DFT results

## (111)-oriented vacancy-ordered double perovskite Cs2SnBr6 surface [Fm-3m], 18.7 Å film
r²SCAN+D3(BJ) results
remark: doubtful: it includes the strain energy of another functional's geometry
surface energy: 0.14 J/m2

## Rh2PtIn [I4/mmm], (100) surface, 4.0 Å film
HISS results
remark: doubtful: it includes the strain energy of another functional's geometry
surface energy: 1.90 J/m2

## (001)-oriented TiTaMo2 surface [Cmcm], 9.0 Å film
PET-OMAD-S (machine-learned potential) results
surface energy: 2.55 J/m2

## PdZn5 [Cmmm], (010) surface, 5.8 Å film
r²SCAN+SOC results
remark: doubtful: it includes the strain energy of another functional's geometry
surface energy: 1.24 J/m2

## (110)-oriented Pt2Pd2Sn surface [C2/m], 10.2 Å film
rev-vdW-DF2 results
remark: doubtful: it includes the strain energy of another functional's geometry
surface energy: 1.87 J/m2

## (101)-oriented LaZnPO surface [P4/nmm], 3.6 Å film
AM05 results
remark: doubtful: it includes the strain energy of another functional's geometry
surface energy: 0.83 J/m2

## (11-20)-oriented Ca5ZnPb3 surface [P6_3/mcm], 9.4 Å film
HSE03 results
remark: doubtful: it includes the strain energy of another functional's geometry
surface energy: 0.77 J/m2

## FePtNi [C2], (100) surface, 8.5 Å film
HSE results
remark: doubtful: it includes the strain energy of another functional's geometry
surface energy: 1.73 J/m2

## (110)-oriented ScHfCu surface [I4mm], 6.7 Å film
BLYP results
remark: doubtful: it includes the strain energy of another functional's geometry
surface energy: 1.25 J/m2

## (11-20)-oriented MgLaCuP2 surface [P3m1], 4.1 Å film
HSE results
surface energy: 0.85 J/m2

## Ta2NbCN2 [P3m1], (11-20) surface, 7.4 Å film
HSE results
remark: doubtful: it includes the strain energy of another functional's geometry
surface energy: 3.12 J/m2

## (010)-oriented CoPS surface [P2_1/c], 5.3 Å film
r²SCAN results
surface energy: 1.46 J/m2

## (101)-oriented V3Cr2Ru surface [P4/mmm], 11.0 Å film
GAM results
remark: doubtful: it includes the strain energy of another functional's geometry
surface energy: 3.81 J/m2

## CdGa2SnO6 [C2/c], (001) surface, 8.3 Å film
r²SCAN results
surface energy: 1.18 J/m2

## (001)-oriented ZrS2 surface [Fd-3m], 5.1 Å film
GGA-PBEsol results
surface energy: 0.56 J/m2

## HfCoSi [Pnma], (001) surface, 3.5 Å film
BEEF-vdW results
remark: doubtful: it includes the strain energy of another functional's geometry
surface energy: 2.49 J/m2

## (110)-oriented CaLaAuZn surface [F-43m], 7.7 Å film
HISS+SOC results
remark: doubtful: it includes the strain energy of another functional's geometry
surface energy: 0.83 J/m2

## Pd2Ag5 [C2/c], (001) surface, 11.0 Å film
r²SCAN+SOC results
remark: doubtful: it includes the strain energy of another functional's geometry
surface energy: 1.32 J/m2

## (110)-oriented Heusler Ni2MnSn surface, 6.3 Å film
MACE-MPA-0 (machine-learned potential) results
surface energy: 1.26 J/m2

## Ca2Ir2Ga [Immm], (100) surface, 6.0 Å film
r²SCAN results
surface energy: 1.31 J/m2

## (100)-oriented Ir2PdSi2 surface [P4/mbm], 17.5 Å film
HSEsol+SOC results
remark: doubtful: it includes the strain energy of another functional's geometry
surface energy: 2.51 J/m2

## (11-20)-oriented Co2NiCu surface [P3m1], 7.4 Å film
GGA-PBEsol results
surface energy: 2.67 J/m2

## BaMgGa3 [I-4m2], (100) surface, 11.3 Å film
PET-OMAD-S (machine-learned potential) results
surface energy: 0.69 J/m2

## (001)-oriented Pt8Sn surface [I4/mmm], 7.9 Å film
GGA-PBEsol results
surface energy: 1.95 J/m2